Formula  Symmetry  Method  Remark  Top optical phonon [cm⁻¹]
Pb3SnS3Se  R3m  PET-OMAD-S (machine-learned potential)  without LO-TO splitting  217
BiInSe₃  Pnma  PBEsol  without LO-TO splitting  204
Fe₂CoNi₃  P-3m1  MACE-MPA-0 (machine-learned potential)  without LO-TO splitting  267
RbKC2  Pnma  PBEsol  without LO-TO splitting  1838
FePt₂Zn  P4/mmm  PBEsol  without LO-TO splitting  261
Sc₅In₄Ga  P4/mmm  PBEsol  without LO-TO splitting  211
Ga₆Sn  P4/nbm  PBEsol  without LO-TO splitting  207
FeIr₅In₄  P4/mmm  r²SCAN  without LO-TO splitting  259
Cd₂Zn₃STe₄  R3m  PET-OMAD-S (machine-learned potential)  without LO-TO splitting  301
SrAu2Zn2  P4/nmm  PET-OMat-S (machine-learned potential)  without LO-TO splitting  167
Pd₅AuIn₆  P2/m  PBEsol  without LO-TO splitting  163
HfNb₂B₄  Immm  PET-OMAD-S (machine-learned potential)  without LO-TO splitting  677
BaSc2As2  I4/mmm  PET-OMat-S (machine-learned potential)  without LO-TO splitting  276
Pb₅SSe₃Te  I4mm  PBEsol  without LO-TO splitting  191
SrIr₂As₂  I4/mmm  PET-OMat-S (machine-learned potential)  without LO-TO splitting  248
Y₂HfP₃  I4/mmm  PBEsol  without LO-TO splitting  342
Hf₄SnC₂Se  P-6m2  PBEsol  without LO-TO splitting  596
Mg₂Al₂S₃Te₂  P-3m1  PET-MAD-S 1.6+D3(BJ) (machine-learned potential)  without LO-TO splitting  576
Heusler HfPd₂Sn  Fm-3m  MACE-MPA-0 (machine-learned potential)  without LO-TO splitting  152
CdGa4Sb4S  R3m  MACE-MPA-0+D3(BJ) (machine-learned potential)  without LO-TO splitting  305
La₄GaSb  C2/c  PBEsol  without LO-TO splitting  155
InGaNAs  R3m  PET-OMat-S (machine-learned potential)  without LO-TO splitting  524
ZrNiGe  P4/nmm  PET-OMat-S (machine-learned potential)  without LO-TO splitting  256
La₂Ag₂O₅  C2/m  SevenNet-0 (machine-learned potential)  without LO-TO splitting  461
ZrNbSb  Pnma  PBEsol  without LO-TO splitting  276
Fe₈Co  I4/mmm  MEAM (force field)  without LO-TO splitting  281
WRu₅  P-62m  PBEsol  without LO-TO splitting  245
Mg₅Pt₆In  Immm  PBEsol  without LO-TO splitting  334
Li2TlMnBr6  P-1  PBEsol  without LO-TO splitting  298
CoCu₂  P2/m  PBEsol  without LO-TO splitting  278
Y₂RuIn₃  P6₃/mmc  PET-MAD-S 1.6 (machine-learned potential)  without LO-TO splitting  232
Pt₈Al  I4/mmm  PBEsol  without LO-TO splitting  244